DFT results

At the PBEsol ΔSCF on r2SCAN+rVV10 geometries level, a Cl atom (bonded to Mo; one of 2 alike) of intact adsorbed MoOCl4 on Ru(0001), with a quarter layer of O in hcp hollows (2×2) (coverage 0.99 per nm²) (remark: its lab check passed, but had no case like this; at best metastable, as a reacted form is lower) shows an EB(Cl 2p3/2) (EF = 0, calibrated to one experimental line) of 197.63 eV.